First-principles data

Q: What does r2SCAN give for LiY2MnS5 (space group Cmc21)?
A: The velocity of the slowest spin waves is 1.1 km s⁻¹.